1. Hf2S2SeTe, 2D sheet: PBE IP 4.9 eV
2. hcp Al [P63/mmc], Cd substituting for Al, 1 in 48: r²SCAN length of lattice vector a 2.818 Å, unit-cell parameter c 4.680 Å, average bond length at the dopant site (12 nearest neighbors) 2.883 Å, volumetric strain based on volume per atom 0.927 %